DFT results

crystal & space group & case & experiment & functional & remark & result \\
\hline
BaLa4 & I4/mmm, tetragonal & neutral Ba_La (next to 12 La), 25-atom cell, La-rich & - & r2SCAN meta-GGA & - & E_f 0.27 eV \\
Cu2Cr3TaS8 & P2/m, monoclinic & - & - & HSE06 hybrid DFT & not the ground state & electronic DOS in a window of about ±0.4 eV centered on the Fermi energy 0.006 states/eV per atom; maximum local spin moment 2.950 Bohr magnetons \\
potassium hexafluoroarsenate (KAsF6) & C2/m, monoclinic & - & - & HISS & - & computed band gap 9.56 eV \\
SrPO3F & P21/c & neutral O interstitial, 24-atom cell, from the pure elements & - & DFT-LDA & doubtful: it includes the strain energy of another functional's geometry & E_f 1.60 eV \\
rubidium metavanadate (RbVO3) & Pbcm, orthorhombic & (0 1 0) facet, 5.7 Å film & - & HSE06 hybrid DFT & - & electron affinity 2.65 eV \\
FeIr2(1 0 0) surface & C2/m, monoclinic & 9.3 Å film & - & HSE12s & not the ground state & total magnetic moment per atom 1.54 μB per atom \\
Fr2Sb2As & Fmmm, orthorhombic & - & - & r2SCAN meta-GGA & - & heat of formation -0.47 eV per atom \\
Ti7Rh(1 0 0) surface & Immm, orthorhombic & 7.7 Å film & - & r2SCAN meta-GGA & - & E_vac − E_F 3.45 eV \\
SnGeSSe3 & P3m1, trigonal & Sb_Ge (next to 6 Se), 1 in 6 & - & r2SCANh & doubtful & net spin magnetization integrated over the cell 0.500 Bohr magnetons; maximum local spin moment 0.057 Bohr magnetons \\
K2Ag2GeSe4 & Fddd & (010) surface, 6.8 Å film & - & r2SCAN meta-GGA & - & VBM depth below vacuum 5.09 eV \\
HfZr2Au & P4/mmm & - & - & DFT-LDA & - & electronic DOS in a window of about ±0.4 eV centered on the Fermi energy 0.846 states/eV per atom \\
PdAu4In(1 0 0) surface & C2/m, monoclinic & 13.0 Å film & - & MVS & - & E_vac − E_F 4.51 eV \\
cadmium iodide (CdI2) & P-3m1, trigonal & - & CdI2 (hexagonal): band gap = 3.47 eV & HSE03 & - & computed band gap 3.09 eV \\
Sc2Cu2Sn(1 1 0) surface & Cmmm, orthorhombic & 15.8 Å film & - & DFT-LDA & doubtful: it includes the strain energy of another functional's geometry & surface formation energy 1.63 J/m^2 \\
MnVFe16Pd6 & Fmmm, orthorhombic & - & - & DFT (PBEsol) & doubtful & V/N 12.4 Å^3/atom \\
Ti5Al2C3 & R-3m & Cr substituting for Al, 1 in 8 & - & HISS & - & electronic DOS in a window of about ±0.4 eV centered on the Fermi energy 0.274 states/eV per atom; spin polarization near the Fermi level 1.97 %; net spin magnetization integrated over the cell 3.65 Bohr magnetons; maximum local spin moment 4.077 Bohr magnetons \\
Hf2CN4(11-20) surface & P-3m1, trigonal & 8.8 Å film & - & r2SCAN meta-GGA & - & surface formation energy 1.51 J/m^2 \\
NbCrN & P4/nmm & Hf substituting for Nb, 1 in 8 & - & r2SCAN+SOC & - & electronic DOS in a window of about ±0.4 eV centered on the Fermi energy 0.348 states/eV per atom \\
SnTeS4 & C2/m, monoclinic & - & - & HSE06+D3 & - & computed band gap 1.21 eV \\
MnFe2Co8Ni & Cmm2, orthorhombic & - & - & MEAM (force field) & - & K_0 198 GPa \\
ScIn2AlN4(1 0 0) surface & I-4, tetragonal & 4.8 Å film & - & r2SCAN+D3(BJ) & - & computed minimum direct energy gap 1.056 eV \\
Pd4Cu3In2(0 1 0) surface & C2/m, monoclinic & 8.1 Å film & - & DFT (PBEsol) & - & electronic DOS in a window of about ±0.2 eV centered on the Fermi energy 0.447 states/eV per atom \\
CoAgAl2(10-10) surface & P-3m1, trigonal & 9.8 Å film & - & HSE06 hybrid DFT & - & E_vac − E_F 4.20 eV \\
barium metavanadate (BaV2O6) & C222, orthorhombic & - & formation enthalpy = -2282 kJ/mol (298 K) & DFT (PBEsol) & - & heat of formation -2.67 eV per atom \\
Ba2CdPoO6 & Fm-3m, cubic & As_Po, 1 in 4 & - & HSE06 hybrid DFT & - & computed largest gap near E_F 1.270 eV; computed occupied-unoccupied gap 0.752 eV; net spin magnetization integrated over the cell 1 Bohr magnetons; maximum local spin moment 0.155 Bohr magnetons \\
RbKAu2S2 & Amm2, orthorhombic & P_S (6-fold site), 1 in 8 & - & r2SCAN+D3(BJ) & - & net spin magnetization integrated over the cell 1 Bohr magnetons; maximum local spin moment 0.358 Bohr magnetons \\
PbSnS2 & P-1, triclinic & Au_Sn, 1 in 8 & - & mBEEF & - & computed occupied-unoccupied gap 0.000 eV \\
SrLa4Se5(1 1 0) surface & I4/mmm, tetragonal & 6.0 Å film & - & HSE06 hybrid DFT & - & electronic DOS in a window of about ±0.2 eV centered on the Fermi energy 0.370 states/eV per atom \\
L21 TiCo2Ga & - & - & - & r2SCAN meta-GGA & - & electronic DOS in a window of about ±0.4 eV centered on the Fermi energy 0.411 states/eV per atom; spin polarization near the Fermi level 59.13 %; maximum local spin moment 0.812 Bohr magnetons \\
La4RuIr(1 0 0) surface & Cmmm, orthorhombic & 9.4 Å film & - & r2SCAN meta-GGA & - & mean distance to the closest neighbouring atom 2.699 Å; slab thickness d between the centres of the outermost atoms 8.447 Å; smallest interatomic separation 2.484 Å \\
Y3Pt2Zn9 & C2/m, monoclinic & neutral Vac_Y (next to 4 Pt and 12 Zn), 28-atom cell, from the pure elements & - & r2SCAN meta-GGA & - & E_f 3.00 eV \\
ordered HfS0.5Se1.5 & P2/m, monoclinic & two-dimensional (2D) nanosheet, 1 layer & - & r2SCAN+D3(BJ) & - & harmonic mean of the directional hole effective masses 0.208 m0 \\